Simulation summary

[r²SCAN+U] Rb2CoPdCl6 in R-3m, No. 166: energy above the convex hull = 46 meV atom⁻¹, theoretical density = 3.73 g cm⁻³
[r2SCAN] Li7US6 in R3, No. 146: ΔHf = -1.5 eV atom⁻¹
[r²SCAN+rVV10] Zr2Te3 in C2/m, No. 12: average net Bader charge per Zr atom = 1.62 e, average net Bader charge per Te atom = -1.08 e
[r²SCAN+rVV10] CaPuBr6 in R-3: cell volume per atom = 33 Å³ per atom